Computed values

clean Si(001)-2×1, band of the scissor of PH2 bonded to Si (one mode per cell) at the reacting site after the step PH3(g) → PH2* + H* (at the two atoms of one dimer (bare Si and bare Si)), 2.4 nm² cell by r2SCAN+rVV10 (remark: not checked against measurements; this method's intensities are noisy on Si and Ge, and weak ones by twofold or more; the product may have lower forms) => IR intensity per cell with the field normal to the surface 0.9 km/mol
α-cristobalite SiO2(101) slab bearing 4.9 single silanols (≡Si-OH) per square nanometer of surface, band of the symmetric C-H stretch of CH3 bonded to Ga (2 modes per cell) at the reacting site after the step O-H* + GaMe3 → O-GaMe2* + CH4, slab model with a cell area of 1.6 nm² by rev-vdW-DF2 (remark: not checked against measurements; the product may have lower forms) => IR intensity per cell with the field normal to the surface 3.2 km/mol